First-principles data

Task: estimate the GGA-PBEsol result for a neutral Y monovacancy (VY) in ScYO₃ (space group R3c) (30-atom cell).
Answer: net spin moment of the cell 3 μB and largest spin moment on one atom 0.452 μB

Q: What does GGA-PBE give for a neutral Ga monovacancy (VGa) (site 2 of 2) in Ga₃AlAs₄ (space group Pmm2) (32-atom cell) (remark: doubtful: the moment doesn't fit the electron count, so bands are partly filled on this k-mesh)?
A: The net spin moment of the cell is 1.86 μB and the largest spin moment on one atom is 0.266 μB.

Task: estimate the optB88-vdW result for substitutional As on the Te site (AsTe) in TiRuTe (space group F-43m) (1 in 8) (remark: doubtful).
Answer: net spin moment of the cell 0.041 μB and largest spin moment on one atom 0.005 μB

Task: estimate the SCAN result for Ge substituting for P in Zn2PI (space group R3m) (1 in 7) (remark: doubtful: the moment doesn't fit the electron count, so bands are partly filled on this k-mesh).
Answer: net spin moment of the cell 0.556 μB and largest spin moment on one atom 0.096 μB

Task: estimate the r2SCAN+D3(BJ) result for substitutional I on the S site (IS) (next to 3 In) in InGaSSe (space group R3m) (1 in 8) (remark: doubtful).
Answer: net spin moment of the cell 0.918 μB

Task: estimate the GGA-PBEsol result for a neutral Nb monovacancy (VNb) in ilmenite-type LiNbO₃ (space group R-3) (40-atom cell).
Answer: net spin moment of the cell 5 μB and largest spin moment on one atom 0.805 μB

Task: estimate the GGA-PBE result for substitutional Cl on the Se site (ClSe) (site 1 of 4) in a sheet of Sb₃GaSe₄Te₂ (1 in 8) (remark: doubtful: the moment doesn't fit the electron count, so bands are partly filled on this k-mesh).
Answer: net spin moment of the cell 0.556 μB and largest spin moment on one atom 0.098 μB

Q: What does GGA-PBEsol give for Nb substituting for W (site 1 of 3) in W3MoO12 (space group P4) (1 in 6) (remark: doubtful: the moment doesn't fit the electron count, so bands are partly filled on this k-mesh)?
A: The net spin moment of the cell is 0.526 μB and the largest spin moment on one atom is 0.054 μB.

Task: estimate the r²SCAN result for a neutral F vacancy (2-fold site) in K2NiF4 (space group I4/mmm) (28-atom cell).
Answer: net spin moment of the cell 1 μB and largest spin moment on one atom 1.723 μB

Task: estimate the r²SCAN result for a neutral Zr monovacancy (VZr) in anatase-type ZrO₂ (30-atom cell).
Answer: net spin moment of the cell 4 μB and largest spin moment on one atom 0.642 μB

Q: What does GGA-PBEsol give for neutral Cu at an interstitial site (Cuᵢ) in low cristobalite (SiO₂) (24-atom cell)?
A: The net spin moment of the cell is 0.969 μB and the largest spin moment on one atom is 0.284 μB.

Q: What does LDA give for Sn substituting for Ga (next to 1 As and 3 P) in Ga3PAsSb (space group P3m1) (1 in 12) (remark: doubtful)?
A: The net spin moment of the cell is 0.000 μB and the largest spin moment on one atom is 0.000 μB.

Q: What does PBE+D3(BJ) give for neutral H at an interstitial site (Hᵢ) in cubic diamond (C) (32-atom cell)?
A: The net spin moment of the cell is 1 μB and the largest spin moment on one atom is 0.285 μB.

Q: What does vdW-DF-cx give for substitutional Ga on the Cd site (GaCd) (site 2 of 4) in Mg₂Cd₄Se₃Te₃ (space group P3m1) (1 in 12) (remark: doubtful: the moment doesn't fit the electron count, so bands are partly filled on this k-mesh)?
A: The net spin moment of the cell is 0.690 μB and the largest spin moment on one atom is 0.172 μB.

Q: What does GGA-PBE give for a neutral Al-on-As antisite (site 3 of 7) in Ga4Al3As7 (space group Cm) (42-atom cell) (remark: doubtful: the moment doesn't fit the electron count, so bands are partly filled on this k-mesh)?
A: The net spin moment of the cell is 0.685 μB and the largest spin moment on one atom is 0.055 μB.

Q: What does GGA-PBE give for a neutral Pb vacancy (5-fold site) in Pb2GeS4 (space group P21/c) (28-atom cell) (remark: doubtful: the moment doesn't fit the electron count, so bands are partly filled on this k-mesh)?
A: The net spin moment of the cell is 1.054 μB and the largest spin moment on one atom is 0.218 μB.

Q: What does GGA-PBEsol give for As substituting for Te in CaTe2 (space group Pa-3) (1 in 16)?
A: The net spin moment of the cell is 0.999 μB and the largest spin moment on one atom is 0.249 μB.

Task: estimate the LDA result for N substituting for O (site 1 of 3) in HfGe3O8 (space group Cmmm) (12.5% N).
Answer: net spin moment of the cell 1 μB and largest spin moment on one atom 0.748 μB

Q: What does MS2 give for substitutional Te on the Cl site (TeCl) in SiS2-type BeCl₂ (25% Te)?
A: The net spin moment of the cell is 1 μB and the largest spin moment on one atom is 0.387 μB.

Task: estimate the GGA-PBEsol result for substitutional Ga on the Ge site (GaGe) in GeSiO₄ (space group C222₁) (1 in 4).
Answer: net spin moment of the cell 0.999 μB and largest spin moment on one atom 0.142 μB

Q: What does GGA-PBE give for a neutral Ge monovacancy (VGe) in rutile GeO₂ (space group P4₂/mnm) (under -2% of biaxial strain in the (001) plane, 24-atom cell) (remark: doubtful: the moment doesn't fit the electron count, so bands are partly filled on this k-mesh)?
A: The net spin moment of the cell is 3.797 μB and the largest spin moment on one atom is 0.532 μB.

Q: What does PBE+D3 give for a neutral As monovacancy (VAs) (site 1 of 5) in Al₆PAs₅ (space group P3m1) (36-atom cell)?
A: The net spin moment of the cell is 1 μB and the largest spin moment on one atom is 0.227 μB.

Task: estimate the GGA-PBEsol result for substitutional S on the N site (SN) (site 3 of 4) in α-Si₃N₄ (space group P31c) (1 in 16).
Answer: net spin moment of the cell 1 μB and largest spin moment on one atom 0.170 μB

Q: What does r²SCAN give for substitutional C on the N site (CN) (site 3 of 4) in InGa₄AlN₆ (space group Cm) (1 in 18)?
A: The net spin moment of the cell is 1 μB and the largest spin moment on one atom is 0.288 μB.